Computed values

Calculations on the (11-20) surface of BaAlSnH (P3m1) (11.4 Å film) with HISS yield an E_vac − E_CBM of 3.3 eV.